First-principles data

compound; case; functional; remark; Hf 4f7/2 core-level shift with respect to the substrate line [eV]
clean monoclinic HfO₂(-111) slab; "surface Hf atom (bonded to 6 O, and to O of the adsorbate; 1.4 Å below the adsorbate-free surface's top heavy atom; one of 2 alike) beside reacted acetic acid (split into C2H3O2 (on Hf) and H (on O)), areal coverage of 0.76 per square nanometer"; HSE06 ΔSCF on r2SCAN+rVV10 geometries; "its lab check passed, but had no case like this; other products may be lower; less sure for a transition metal in a compound"; 0.01